Simulation summary

crystal & space group & system & method & remark & ΔEf [eV] \\
\hline
CaMnP2Rh & I-4m2, no. 119 & neutral rhodium monovacancy, 25-atom supercell, referenced to the pure elements & DFT-PBEsol & - & 2.05 \\
F7FrTl2 & Cmmm, no. 65 & neutral fluorine monovacancy (2-fold site), 30-atom supercell, referenced to the pure elements & DFT-PBEsol & - & 2.53 \\
YCu4P2 & P42/mnm & neutral Y vacancy, 28-atom cell, from the pure elements & PET-OMAD-S (machine-learned potential) & - & 3.86 \\
Hf2TiTe6 & R-3 & neutral Te-on-Ti antisite, 36-atom cell, from the pure elements & PET-OMat-S (machine-learned potential) & doubtful: it includes the strain energy of another functional's geometry & 2.97 \\
InGaAsSb & P1 & neutral As-on-In antisite (site 2 of 2), 32-atom cell, from the pure elements & DFT-HSE06 & doubtful: it includes the strain energy of another functional's geometry & 1.44 \\
CHfNZr & I-4m2, no. 119 & neutral antisite hafnium on the zirconium sublattice (next to 4 C and 2 N), 32-atom supercell, referenced to the pure elements & GAM & doubtful: it includes the strain energy of another functional's geometry & -0.13 \\
Cl5CuLi4 & R3m, no. 160 & neutral lithium monovacancy (site 1 of 4), 40-atom supercell, referenced to the pure elements & PET-OMat-S (machine-learned potential) & - & 3.32 \\
Ba2BiNbO6 & I4/m & neutral O vacancy (4-fold site), 40-atom cell, from the pure elements & DFT-PBEsol & - & 4.02 \\